First-principles data

We ran ωB97M-V/SMD//B3LYP-D4 with no outer waters on aqueous [Pt(C2O4)(OH)(H2O)]⁻ (square planar, singlet, ligand bound by 2 carboxyl O; ligand, in any protonation state: oxalate) and found that its net atomic charge of platinum from intrinsic atomic orbitals is 0.87 e, its oxalate group charge from IAO analysis is -1.45 e, its IAO fragment charge of the hydroxido ligand is -0.61 e, its intrinsic atomic orbital (IAO) charge of the aqua ligand is 0.20 e and its IAO partial charge of the most positively charged hydrogen atom is 0.449 e.
We ran ωB97M-V/SMD//B3LYP-D4 with no outer waters on [Pt(C5H7O2)(OH)3(H2O)2](aq) (octahedral, singlet, ligand bound by 1 C; ligand, in any protonation state: acetylacetonate) and found that its net atomic charge of platinum from intrinsic atomic orbitals is 1.56 e, its intrinsic atomic orbital charge on the acetylacetonate ligand is -0.24 e, its average intrinsic atomic orbital (IAO) charge per OH ligand is -0.56 e, its mean q_IAO per H₂O ligand is 0.18 e and its IAO partial charge of the most positively charged hydrogen atom is 0.449 e.